DFT results

According to DFT-PBEsol, cubic hafnium oxide in Fm-3m has a ΔE relative to Pca21 of 51.26 meV atom⁻¹.